Computed values

Calculations on the band of the torsion of OH bonded to Hf (one mode per cell) at the reacting site before the step O-H* + HfBr4 → O-HfBr3* + HBr on HfO2(-111) (monoclinic, hydroxylated, terminal OH 2.3/nm², bridging OH 2.3/nm²) (lateral cell size 1.3 nm²) with rev-vdW-DF2 (remark: not checked against measurements) yield an IIR per cell (E ⊥ surface) of 16 km/mol.
With GGA-PBEsol, we obtain for the band of the rock of CH3 bonded to Si (mixed with the antisymmetric Si-C stretch of CH3 bonded to Si; the 2nd highest in wavenumber of 3 such; 2 modes per cell) at the reacting site after the step O-H* + SiMe3(NMe2) → O-SiMe3* + HNMe2 on hydroxylated monoclinic ZrO2(-111), with 4.5 bridging OH per nm² (1.3 nm² cell) (remark: not checked against measurements; the product may have lower forms; rough, from few k-points) an infrared intensity per cell, sum of the two in-plane polarizations of 120 km/mol.
With GGA-PBEsol, we obtain for the band of the Si-O stretch of OH bonded to Si (mixed with the motion of the slab's own bonds; one mode per cell) at the reacting site after the step O-H* + (O)2HfCl2* → (O)3HfCl* + HCl (earlier: HfCl4 binds at O-H and loses Cl as HCl, then the grafted group loses Cl as HCl to another O-H) on a-SiO2 surface at a coverage of 4.1 OH/nm² (lateral cell size 1.5 nm²) (remark: not checked against measurements; one small patch, and a learned potential made the glass; the product may have lower forms) an IIR per cell (E ⊥ surface) of 24 km/mol.
With GGA-PBEsol, we obtain for the band of the Si-H stretch of SiH bonded to two Ge and Si (one mode per cell) at the reacting site before the step Si-H* + MoO2Cl2 → Si-MoO2Cl* + HCl on H-passivated Si0.5Ge0.5(100)-2×1 surface with one H atom per dimer atom (lateral cell size 1.2 nm²) (remark: not checked against measurements; one random arrangement of the alloy; rough, from few k-points) an infrared intensity per cell, sum of the two in-plane polarizations of 20 km/mol.
Calculations on the band of the rock of GeH3 bonded to Si (mixed with the motion of the slab's own bonds; 2 modes per cell) at the reacting site after the step GeH4(g) → GeH3* + H* (at two neighbouring top atoms (bare Si and bare Si)) on (111)-oriented silicon with hydrogen surface termination outside the reaction site (lateral cell size 1.2 nm²) with GGA-PBEsol (remark: not checked against measurements; the product may have lower forms; less sure, as it couples to atoms that were held) yield an IIR per cell (E ⊥ surface) of 0.0 km/mol.
With r²SCAN+rVV10, we obtain for the band of the Ga-Cl stretch of Cl bonded to Ga (mixed with the motion of the slab's own bonds; 3 modes per cell) on GaN(0001), with three Cl for every four top Ga atoms (lateral cell size 1.0 nm²) (remark: not checked against measurements; the slab has an unscreened polarization field; less sure, as it couples to atoms that were held) an IIR per cell (E ⊥ surface) of 45 km/mol.
With r²SCAN+rVV10, we obtain for the band of the rock of CH3 bonded to N (the 3rd highest in wavenumber of 3 such; 2 modes per cell) at the reacting site after the step SiMe3(NMe2) → SiMe3* + NMe2* on bare (0001) surface of α-Al2O3 (lateral cell size 1.4 nm²) (remark: not checked against measurements; the product may have lower forms) an IIR per cell (E ⊥ surface) of 0.1 km/mol.
With r²SCAN+rVV10, we obtain for the band of the skeletal bend at CH bonded to two C and Hf (mixed with the bend of CH bonded to two C and Hf; 2 modes per cell) at the reacting site after the step N-H* + Hf(MeCp)2Me(OMe) → N-Hf(MeCp)2(OMe)* + CH4 on (0001)-oriented β-Si3N4 with 6.0 NH2 and 6.0 NH surface species per nm² (lateral cell size 1.5 nm²) (remark: not checked against measurements; the product may have lower forms) an IIR per cell (E ⊥ surface) of 12 km/mol.